Sn2SiGe3 (I-4m2), neutral Ge on the Sn site (Ge_Sn), 30-atom cell, chemical potentials of the pure elements
functional: DFT-PBEsol
formation energy E_f: -0.06 eV

Cu3Ni, (001) slab, ~13 Å slab cut parallel to {10-10} of the hexagonal parent structure, with Fe occupying the outermost Cu sites
functional: DFT (r2SCAN)
density of states N(E) averaged over approximately EF ± 0.2 eV: 0.529 states/eV per atom
spin polarisation near the Fermi level: -36.87 %
maximum atom-resolved spin moment: 3.171 μB

(001) Ag6YMg5 surface (P2/m), slab thickness = 14.2 Å
functional: DFT-PBEsol
workfunction: 4.13 eV

Hf3TiSe4Te4 (P3m1), neutral Hf-on-Te antisite (site 4 of 4), 36-atom cell
functional: optB88-vdW
density of states N(E) averaged over approximately EF ± 0.4 eV: 0.470 states/eV per atom

InAuSc (P-62m)
functional: PET-OMat-S (machine-learned potential)
B0: 90 GPa

Pd5Nb (C2/m), Pd-site Pt (Pt_Pd) (site 2 of 3), doped with 20% platinum
functional: DFT (r2SCAN)
a-axis lattice constant: 4.827 angstrom
unit cell dimension b: 8.375 angstrom
lattice constant c: 4.799 angstrom
⟨dNN⟩ (dopant site, 12-fold coordination): 2.785 angstrom
lattice volume change on a per-atom basis: 0.517 %

CoRu5W2 (Amm2), neutral W-site vacancy (V_W) (site 1 of 2), calculated in a cell of 32 atoms
functional: hybrid DFT (HSE06)
density of states N(E) averaged over approximately EF ± 0.4 eV: 0.574 states/eV per atom

(001) SbVO4 surface (P21/c), slab thickness = 7.7 Å
functional: DFT-PBEsol
remark: not the ground state
density of states N(E) averaged over approximately EF ± 0.2 eV: 0.346 states/eV per atom
spin polarisation near the Fermi level: 86.50 %
maximum atom-resolved spin moment: 1.074 μB

Sc5Co4Cu (P4/mmm), (110) surface, 6.5 Å film
functional: r²SCAN+rVV10
density of states N(E) averaged over approximately EF ± 0.2 eV: 0.889 states/eV per atom

TaCo7 (Fm-3m), Mo substituting for Ta, 1 in 4
functional: BEEF-vdW
remark: doubtful
cell spin magnetic moment: 34.83 μB

(10-10) Ni2RhTe6 surface (P-31m), slab thickness = 5.8 Å
functional: vdW-DF3-opt1
remark: doubtful: it includes the strain energy of another functional's geometry
E_surf: 0.81 J/m^2

SrCa2Al (P4/mmm), (110) surface, 8.0 Å film
functional: vdW-DF3-opt2
remark: doubtful: it includes the strain energy of another functional's geometry
E_surf: 0.58 J/m^2

RuBiF6 (R-3)
functional: r²SCANh
calculated E_gap (HOMO-LUMO): 1.903 eV
maximum atom-resolved spin moment: 0.743 μB

GaAlSr3As4 (C2)
functional: DFT (r2SCAN)
formation energy per atom: -1.12 eV per atom

Zr4RuOs3Fe4Sn4 (P-43m)
functional: DFT-PBEsol
density of states N(E) averaged over approximately EF ± 0.4 eV: 0.366 states/eV per atom
ΔE_mix vs. P-43m ZrRuFeSn and P-43m ZrOsFeSn: -0.724 meV per atom

(100) MnSc2Ge2 surface (P4/mbm), slab thickness = 9.8 Å
functional: PBEsol+DMFT
remark: not the ground state
calculated Eg: 0.00 eV